Calculations on N_S in Ag2In2Se3S (C2) with r2SCAN+rVV10 with HSE06 band edges yield a transition level above valence band (0/-1) of 0.61 eV and a transition level below conduction band (0/-1) of 0.55 eV.

Calculations on N_In in Mg2InPN4 (Pmn21) with r2SCAN with HSE06 band edges yield a transition level above valence band (+2/0) of 0.41 eV, a transition level below conduction band (+2/0) of 2.80 eV, a transition level above valence band (0/-1) of 2.18 eV, a transition level below conduction band (0/-1) of 1.03 eV, a transition level above valence band (-1/-2) of 3.06 eV and a transition level below conduction band (-1/-2) of 0.16 eV.

With DD-RSH-CAM, we obtain for Ge on P's site in orthorhombic SiP (Cmc21) (site 4a at 0 0.0 0.64) (remark: further charges may be stable) a transition level above valence band (0/-1) of 0.58 eV and a transition level below conduction band (0/-1) of 1.39 eV.

With r2SCAN with HSE06 band edges, we obtain for V_La in lanthanum oxysulfate (La2O2(SO4)) (C2/c) a transition level above valence band (+2/+1) of 1.33 eV, a transition level below conduction band (+2/+1) of 5.46 eV, a transition level above valence band (+1/0) of 1.37 eV and a transition level below conduction band (+1/0) of 5.42 eV.

With r2SCAN+rVV10 with HSE06 band edges, we obtain for Eu on Mg's site in Mg3Te2Se (Cc) (site 4a at 0 0.07 0) a transition level above valence band (+1/0) of 0.63 eV and a transition level below conduction band (+1/0) of 2.57 eV.

With HSE06, we obtain for As_Se in trigonal selenium (P3121) a transition level above valence band (0/-1) of 0.75 eV and a transition level below conduction band (0/-1) of 0.82 eV.

Calculations on Se vacancy in Ga5P3Se3 (Pmm2) (site 1b at 0 0.5 0.26) with r2SCAN with HSE06 band edges yield a transition level above valence band (0/-1) of 0.97 eV, a transition level below conduction band (0/-1) of 0.62 eV, a transition level above valence band (-1/-2) of 1.42 eV and a transition level below conduction band (-1/-2) of 0.17 eV.

With r2SCAN with HSE06 band edges, we obtain for interstitial O in Sr4Ta2O9 (P63/m) (remark: further charges may be stable) a transition level above valence band (0/-1) of 2.44 eV, a transition level below conduction band (0/-1) of 3.45 eV, a transition level above valence band (-1/-2) of 2.59 eV and a transition level below conduction band (-1/-2) of 3.30 eV.

Calculations on O_As in Mg2SnSiAs4 (I-4) with HSE06 yield a transition level above valence band (+1/0) of 0.70 eV, a transition level below conduction band (+1/0) of 1.19 eV, a transition level above valence band (0/-1) of 0.88 eV and a transition level below conduction band (0/-1) of 1.01 eV.

With r2SCAN with HSE06 band edges, we obtain for V_Bi in GdFeO3-type BiRhO3 (remark: further charges may be stable) a transition level above valence band (-2/-3) of 0.08 eV and a transition level below conduction band (-2/-3) of 1.63 eV.

With r2SCAN with HSE06 band edges, we obtain for W_i in 4H-silicon carbide a transition level above valence band (+4/+3) of 0.23 eV, a transition level below conduction band (+4/+3) of 2.91 eV, a transition level above valence band (+3/+2) of 0.71 eV, a transition level below conduction band (+3/+2) of 2.43 eV, a transition level above valence band (+2/+1) of 1.37 eV and a transition level below conduction band (+2/+1) of 1.77 eV.

Calculations on the F_O-Sn_Ga complex in IGZO (InGaZnO4) (P2/m) (atomically ordered alloy) with r2SCAN yield a transition level above valence band (+2/0) of 1.73 eV.